DFT results

formula  symmetry  system  theory  vacuum work function [eV]
CaRhSn2  Cmcm  (021) surface  DFT (r2SCAN)  3.5